Computed values

HSE06 hybrid DFT predicts that Sc on Hf's site next to interstitial Cu in monoclinic HfO2 (space group P21/c) (charge +1, spin 1/2, about C1 symmetry, nucleus: O with 1 Cu at 1.91 Å and 3 Hf at 2.13 to 2.20 Å, 1.91 Å from the atom with the most spin) has an isotropic ¹⁷O hyperfine constant A_iso of -31.7 MHz, an electron–nuclear dipolar coupling constant T for ¹⁷O (A∥ = A_iso + 2T) of -15.8 MHz, a C_Q(¹⁷O) of -3.00 MHz, a η_EFG of 0.54, a spin density integrated over the atom's Voronoi cell of 0.085 electrons and an integrated s spin density inside the atomic PAW sphere of 0.004 electrons. r2SCAN on HSE06 geometries gives La on Al's site next to Zr on Al's site in alpha-Al2O3 (space group R-3c) (charge +2, spin 1/2, about C1 symmetry, nucleus: O with 4 Al at 1.83 to 1.97 Å, 2.73 Å from the atom with the most spin) (remark: in a test radical the isotropic part was over 25% off the all-electron value) an isotropic ¹⁷O hyperfine constant A_iso of -5.43 MHz and an electron–nuclear dipolar coupling constant T for ¹⁷O (A∥ = A_iso + 2T) of -5.72 MHz.